Computed values

compound	space group	functional	result
monoclinic Ba4SrIr3O12	C2/m	HSE06 hybrid DFT	maximum magnitude of the atomic-sphere moment μ(Ir) 0.93 Bohr magnetons; maximum magnitude of the atomic-sphere moment μ(O) 0.22 Bohr magnetons
monoclinic Na3Ba2UO6	C2/m	HSE06 hybrid DFT	maximum magnitude of the atomic-sphere moment μ(U) 0.88 Bohr magnetons